Calculated properties

The (001) surface of Ta4N5 (space group I4/m) (8.6 Å film) was studied in PBE, where its surface energy γ equals 1.48 J/m2.

The (11-20) surface of TaWMo (space group P3m1) (11.3 Å film) was studied in PBEsol, where its density of electronic states g(E) within roughly 0.2 eV on either side of the Fermi level equals 0.665 states/eV per atom.

HfTiGe$_{2}$ (space group Pmma) was studied in MACE-MPA-0 (machine-learned potential) (remark: doubtful), where its bulk modulus equals 129 GPa.

Ti$_{2}$NbCo$_{4}$Al$_{5}$ (space group Pm) was studied in optB88-vdW (remark: doubtful: it includes the strain energy of another functional's geometry), where its mixing energy relative to Ti$_{3}$Co$_{4}$Al$_{5}$ and Nb$_{3}$Co$_{4}$Al$_{5}$ in the Pm structure equals 4.028 meV atom⁻¹.

A neutral H$_{\mathrm{i}}$ center in Al$_{2}$PAs (space group R3m) (28-atom host supercell, chemical potentials taken from the elemental phases) was studied in LDA (remark: doubtful: it includes the strain energy of another functional's geometry), where its defect formation energy equals 1.61 eV.

A neutral H$_{\mathrm{i}}$ center in In$_{2}$AlNAs$_{2}$ (space group Imm2) (supercell of 30 atoms) was studied in r2SCAN, where its displacement d$_{max}$ of the most displaced host atom equals 0.740 Å.

A neutral V$_{\mathrm{N}}$ center in TaN (space group P-3m1) (supercell of 36 atoms) was studied in r2SCAN, where its average nearest-neighbor outward relaxation at the defect site equals 0.033 Å and its displacement d$_{max}$ of the most displaced host atom equals 0.035 Å.

Within PBE, a Mo$_{\mathrm{Hf}}$ center in HfZrTi$_{2}$N$_{4}$ (space group I4/mmm) (1-in-4 replacement) is found to have a density of electronic states g(E) within roughly 0.4 eV on either side of the Fermi level of 0.403 states/eV per atom.

Within PBEsol, FeB-type HfSi(010) surface (slab thickness = 5.6 Å) is found to have a mean NN distance of 2.520 Å, a slab thickness between the outermost nuclei of 3.968 Å and a closest atom–atom distance of 2.410 Å.

An isolated sheet of TiSnSe$_{4}$ (space group P2/m) (1-layer-thick film) was studied in PBE, where its electron work function equals 5.70 eV.

Within PBEsol, RuCuAl$_{4}$(100) surface (space group I422) (slab thickness = 8.9 Å) is found to have an electron work function of 4.34 eV.

Na3As-type Na$_{3}$Sb(10-10) surface (slab thickness = 13.9 Å) was studied in r2SCAN (remark: doubtful: it includes the strain energy of another functional's geometry), where its surface energy γ equals 0.74 J/m2.

Within PBE, MnTe$_{2}$(001) surface (space group Pa-3) (slab thickness = 6.7 Å) is found to have an electron work function of 4.67 eV.

Within r²SCAN+rVV10, an isolated sheet of PdTaNbS$_{6}$ (space group Cm) (number of layers: 2) is found to have a density of electronic states g(E) within roughly 0.2 eV on either side of the Fermi level of 0.125 states/eV per atom.

CaInAl2As (space group P3m1) was studied in PBE, where its cell parameter a equals 4.384 Å and its c equals 7.384 Å.

Within PBE, SnGe$_{4}$STe$_{4}$(010) surface (space group Cm) (slab thickness = 4.2 Å) is found to have an IP of 4.78 eV.